Computed values

| compound | symmetry | case | functional | result |
|---|---|---|---|---|
| Ti2BC | Amm2 | - | rev-vdW-DF2 | near-Fermi-level density of states (DOS, window half-width ≈ 0.2 eV) 0.386 states/eV per atom; Fermi velocity averaged over the Fermi surface 4.085 10⁵ m/s |
| Ba₂CrO₆Te | Fm-3m, #225 | - | DFT-HSE06 | near-Fermi-level density of states (DOS, window half-width ≈ 0.2 eV) 0.033 states/eV per atom; spin polarization ratio near the Fermi energy -41.19 %; G_VRH 95.82 GPa; aggregate Young's modulus Y (VRH) 236.9 GPa; largest local magnetic moment (spin contribution) 2.921 Bohr magnetons; Poisson's ratio (Hill) 0.236 |
| AgCuHgSe₂SnTe₂ | C2, #5 | +0.8% biaxial strain in the (010) plane | DFT-PBEsol | near-Fermi-level density of states (DOS, window half-width ≈ 0.2 eV) 0.103 states/eV per atom; strain-induced change in total energy 0.523 meV/atom; average in-plane normal stress (+ tensile, − compressive) 0.354 GPa |
| Hf₅Si | R32, #155 | on the lattice of Ti5Si | DFT-HSE06 | near-Fermi-level density of states (DOS, window half-width ≈ 0.2 eV) 0.486 states/eV per atom |